adsorbate-free W(110) surface, ordered monolayer of the alcohol C18H38O (R-OH → RO* + ½ H2, R = octadecyl), packing density 4.04 molecules/nm², 2 per supercell; optB88-vdW on rev-vdW-DF2 geometries (remark: this kind of calculation missed its lab check; such changes were mostly too negative; noisy by about 0.05 eV); work function shift relative to the uncoated surface -2.14 eV
bare anatase TiO2(101), ordered monolayer of the carboxylic acid C19H38O2 (R-COOH → RCOO* + H*, R = octadecyl, H* on a surface anion), 2.58 molecules per nm², 1 per cell; r2SCAN+rVV10 on rev-vdW-DF2 geometries (remark: this kind of calculation missed its lab check; such changes were mostly too negative); change in work function after coating, taken as the vacuum-level step with band bending neglected -1.08 eV
clean (111) facet of Cu2O, ordered monolayer of the sulfonic acid C4H10O3S (R-SO3H → RSO3* + H*, R = butyl, H* on a surface anion), packing density 3.23 molecules/nm², 1 per supercell; optB88-vdW on rev-vdW-DF2 geometries (remark: this kind of calculation missed its lab check; such changes were mostly too negative; a non-stoichiometric surface may be more stable; includes a rearrangement of the surface); change in work function after coating, taken as the vacuum-level step with band bending neglected -0.85 eV
bare Cu(111), ordered monolayer of the alkyne C8H6 (R-C≡CH → RCC* + ½ H2, R = phenyl), 5.21 molecules per nm², 2 per cell; optB88-vdW on rev-vdW-DF2 geometries (remark: this kind of calculation missed its lab check; such changes were mostly too negative; noisy by about 0.05 eV); work function shift relative to the uncoated surface -1.76 eV
bare monoclinic HfO2(-111) substrate, ordered monolayer of the amine C12H27N (R-NH2 → RNH2*, R = dodecyl), packing density 2.29 molecules/nm², 1 per supercell; BEEF-vdW on rev-vdW-DF2 geometries (remark: this kind of calculation missed its lab check; such changes were mostly too negative); change in work function after coating, taken as the vacuum-level step with band bending neglected -1.68 eV
bare Ru(0001), ordered monolayer of the alkyne C20H38 (R-C≡CH → RCC* + ½ H2, R = octadecyl), 5.29 molecules per nm², 1 per cell; rev-vdW-DF2 (remark: this kind of calculation missed its lab check; such changes were mostly too negative); work function shift relative to the uncoated surface -1.53 eV